Computed values

Crystal & System & Functional & Result \\
\hline
TS2 of Ga–P bond oxidation by H$_{2}$O$_{2}$(aq), GaCl$_{2}$(H$_{2}$O)–PH$_{2}$ model cluster of GaP & 3 further explicit waters, etchant at 1 mol/L, multistep oxidation; at this point: Ga-O forms and 3 H transfers & B3LYP-D4/C-PCM & d(Ga–P) for the bond to the leaving group 2.489 Å; imag. freq. (abs. value) 618 1/cm; incipient Ga–O bond length 2.044 Å; angle between the forming bond and the leaving-group bond 81 deg \\
TS2 of Ga–P bond oxidation by H$_{2}$O$_{2}$(aq), Ga(OH)$_{2}$(H$_{2}$O)–PH$_{2}$ model cluster of GaP & 6 further explicit waters, etchant at 1 mol/L, multistep oxidation; at this point: H transfer & B3LYP-D4/C-PCM & d(Ga–P) for the bond to the leaving group 2.362 Å; imag. freq. (abs. value) 1090 1/cm \\